## IrCl(CO) on Al/Ir-terminated IrAl(110) with 4.9 preadsorbed I atoms/nm², simulation cell of 1.02 nm² in the surface plane
rev-vdW-DF2 results
shortest Ir–Al bond length between adsorbate and surface: 2.40 Å
minimum Ir-Ir bond length between adsorbate and surface: 2.83 Å
shortest C–Ir bond length between adsorbate and surface: 2.06 Å
Ir-C bond length of the adsorbed species: 2.01 Å
C-O bond length of the adsorbed species: 1.18 Å
Ir-Cl bond length of the adsorbed species: 2.34 Å